Compound  Case  Functional  Remark  Carbon 1s binding energy minus that of carbon bonded to 3 hydrogen atoms and one nitrogen atom in gaseous ZrCp(NMe2)3 [eV]  Initial-state part of the C 1s shift (relative to C bonded to 3 H and N in gaseous ZrCp(NMe2)3) [eV]
amorphous SiO2 with 4.1 OH groups/nm²  C atom (in C11H24N3Zr; bonded to 3 H and N; C-N 1.44 Å; one of 2 alike) of reacted ZrCp(NMe2)3 (turned into C11H24N3Zr (with H from the slab, on O)), at a coverage of 0.69/nm²  r2SCAN ΔSCF on r2SCAN+rVV10 geometries  not checked against measurements; one small patch, and a learned potential made the glass; the surface is metastable, as it has a lower form; other products may be lower  -0.41  0.10